| Formula | Space group | System | Method | Result |
|---|---|---|---|---|
| CeAu4Zn2 | No. 139 | (100) face, film 10.4 angstroms in thickness | r2SCAN | near-Fermi-level density of states (DOS, window half-width ≈ 0.2 eV) 0.360 states/eV per atom; spin polarisation near the Fermi level 36.16 %; largest local magnetic moment (spin contribution) 1.032 μB |
| ScAuZnIn | No. 216 | (110) face, film 9.4 angstroms in thickness | optB88-vdW | near-Fermi-level density of states (DOS, window half-width ≈ 0.2 eV) 0.521 states/eV per atom |